Computed values

compound, space group, method, result
CuMg2IrO6, P21/c, r2SCAN, volume 10.3 Å³/atom
ZnHg2F8, P-1, HSE06, magnitude of the largest Hg magnetic moment within atomic spheres 0.34 μB; magnitude of the largest F magnetic moment within atomic spheres 0.18 μB
C6H16N6O10Zn, C2/c, HSE06, computed bandgap 5.17 eV
SnV2Ta, P4/mmm, r2SCAN, 5d orbital population per Ta atom (occupied states) 4.2; occupied Ta 5d band center relative to the Fermi level -2.14 eV; 3d orbital population per V atom (occupied states) 4.0; occupied V 3d band center relative to the Fermi level -1.75 eV; 5s orbital population per Sn atom (occupied states) 1.3; occupied Sn 5s band center relative to the Fermi level -8.81 eV
Au5Pd5La2, Pmmm, r2SCAN, density of states at the Fermi level with spin-orbit coupling 0.30 per eV per atom
NpCs2O2S2, C2/m, r²SCAN+rVV10, "unsigned on-site spin magnetic moment (Np, w/ SOC) 0.84 μB"
PtSe2, Cmcm, r2SCAN, mean interband ε″ (800–2500 nm) 12
MnCu2GeS4, Pmn21, r²SCAN shifted to the HSE06 gap, computed optical absorption onset relative to E_g 0.07 eV; direct optical absorption onset E_onset at 10 μm⁻¹ 2.80 eV; direct absorption coefficient at 589 nm 0.68 per μm; photovoltaic efficiency limit of a 0.5 μm film from direct optical transitions 19.7 %